compound  symmetry  functional  result  experimental value
Li<sub>2</sub>Ba<sub>3</sub>P<sub>2</sub>  R-3m  r2SCAN  ρ 3.60 g/cm3; E<sub>coh</sub> 3.20 eV/atom  -
BaY<sub>2</sub>MgO<sub>5</sub>  Immm  r2SCAN  ρ 5.63 g/cm3; energy relative to the most stable decomposition products 21 meV per atom; E<sub>coh</sub> 6.34 eV/atom  -
CsYBe<sub>4</sub>N<sub>4</sub>  P4/nbm  r²SCAN+rVV10  ρ 4.05 g/cm3; energy relative to the most stable decomposition products 17 meV per atom; E<sub>coh</sub> 5.23 eV/atom  -
TlF (thallium(I) fluoride)  P2<sub>1</sub>3  r²SCAN+rVV10  ρ 9.10 g/cm3; energy relative to the most stable decomposition products 30 meV per atom; E<sub>coh</sub> 3.48 eV/atom  TlF (Pbcm): density 8.23 g/cm³ (277 K), cohesive energy 582 kJ/mol, or 3.02 eV per atom (heats of formation)
Tl2TeI4  I4/mmm  r²SCAN+rVV10  ρ 6.02 g/cm3; energy relative to the most stable decomposition products 44 meV per atom; E<sub>coh</sub> 2.30 eV/atom  -
V<sub>3</sub>Pt  Pm-3m  PBE  ρ 10.28 g/cm3; energy relative to the most stable decomposition products 193 meV per atom; E<sub>coh</sub> 5.66 eV/atom; total density of states (TDOS) at E<sub>F</sub> 1.70 per eV per atom  -
KTaN<sub>2</sub>  I-42d  r²SCAN+rVV10  ρ 5.70 g/cm3; E<sub>coh</sub> 5.84 eV/atom  -
Ra<sub>2</sub>ScGaO<sub>5</sub>  P-6m2  r2SCAN  ρ 6.85 g/cm3; energy relative to the most stable decomposition products -11 meV per atom; E<sub>coh</sub> 5.60 eV/atom  -
AcZrN2  R-3m  r2SCAN  ρ 9.26 g/cm3; energy relative to the most stable decomposition products 70 meV per atom; E<sub>coh</sub> 6.24 eV/atom; total density of states (TDOS) at E<sub>F</sub> 0.27 per eV per atom  -
Mg<sub>2</sub>Cu<sub>2</sub>ZnGe  C2/m  r2SCAN  ρ 5.72 g/cm3; energy relative to the most stable decomposition products 84 meV per atom; E<sub>coh</sub> 2.90 eV/atom; total density of states (TDOS) at E<sub>F</sub> 0.28 per eV per atom  -
titania-II  -  r²SCAN+rVV10  ρ 4.35 g/cm3; energy relative to the most stable decomposition products -148 meV per atom; E<sub>coh</sub> 6.92 eV/atom  density 4.329 g/cm³ (TiO2 II (α-PbO2 type)); TiO2 (phase not stated): cohesive energy 1916 kJ/mol (atomization enthalpy from thermochemical formation enthalpies)
KB<sub>4</sub>O<sub>6</sub>Br  P3  r2SCAN  ρ 1.85 g/cm3; energy relative to the most stable decomposition products 60 meV per atom; E<sub>coh</sub> 6.06 eV/atom  -
RbCaI3  Pnma  r²SCAN+rVV10  ρ 4.12 g/cm3; energy relative to the most stable decomposition products -18 meV per atom; E<sub>coh</sub> 3.30 eV/atom  -
PaAs  Fm-3m  r2SCAN  ρ 10.52 g/cm3; energy relative to the most stable decomposition products -166 meV per atom; E<sub>coh</sub> 5.83 eV/atom; total density of states (TDOS) at E<sub>F</sub> 0.82 per eV per atom  -
Li<sub>2</sub>ZnHfO<sub>4</sub>  P2/c  r2SCAN  ρ 6.75 g/cm3; energy relative to the most stable decomposition products 43 meV per atom; E<sub>coh</sub> 5.41 eV/atom  -
Li<sub>2</sub>SrCaH<sub>6</sub>  Fm-3m  r2SCAN  ρ 2.41 g/cm3; energy relative to the most stable decomposition products 22 meV per atom; E<sub>coh</sub> 2.68 eV/atom  -